Simulation summary

Formula, Space group, System, Method, Remark, Result
Al4FeSc2Si2, #139, "neutral Ar_i defect, 36-atom cell", r2SCAN+rVV10, -, electronic density of states near the Fermi level (within about 0.4 eV) 0.383 states/eV per atom
Au2MnZn, -, "(110) film, about 9 Å thick, with Ag for the outermost Au", PBEsol, -, net magnetic moment μ 1.03 μ_B/atom
MgYPd, P-62m, -, r2SCAN+rVV10, -, electronic density of states near the Fermi level (within about 0.4 eV) 0.716 states/eV per atom
keithconnite (Pd20Te7), -, "Mo_Pd defect (site 1 of 4), 1 in 20", HSE06, -, electronic density of states near the Fermi level (within about 0.4 eV) 0.360 states/eV per atom
Au8In3, #12, "Sn_In defect (next to 11 Au and 1 In), 1 in 9", r²SCAN, -, substitution energy E_sub 0.57 eV
Fe13Si2, #12, -, r²SCAN, -, net magnetic moment μ 2.16 μ_B/atom
La2ScTe2S2, I4/mmm, -, r²SCAN, -, electronic density of states near the Fermi level (within about 0.4 eV) 0.742 states/eV per atom
Hf2Sn, -, "(001) film, about 14 Å thick", TM, -, electronic density of states near the Fermi level (within about 0.2 eV) 1.168 states/eV per atom
ordered Si0.5Ge0.4Sn0.1, #8, -, RS-DDH, -, calculated largest gap near EF 0.613 eV; calculated gap between the highest occupied and lowest unoccupied levels 0.613 eV
Ge5Si(010) surface, #11, "6.0 Å film, hydrogen-capped", PBEsol, -, E_vac − E_CBM 3.27 eV
Co2NiSi5V, #156, -, r2SCAN+rVV10, -, average volume per atom 12.8 Å^3/atom
InPd2Sr(10-10) surface, #194, 11.9 Å film, HISS, -, electronic density of states near the Fermi level (within about 0.2 eV) 0.382 states/eV per atom
Th3P4-type As4Pa3, -, "Sn_As defect, 1 in 16", HSE06, -, electronic density of states near the Fermi level (within about 0.4 eV) 0.981 states/eV per atom
Fe2Ir2O7, #227, -, PET-OMat-S (machine-learned potential), not the ground state, bulk elastic modulus 191 GPa
NaFeGe2O6, C2/c, "(001) surface, 10.5 Å film", PBEsol, not the ground state, maximum local spin moment 3.738 Bohr magnetons
Ag2CdSSe3Sn, #8, "I_Se defect (site 2 of 2), 1 in 12", PBEsol, -, substitution energy E_sub 0.31 eV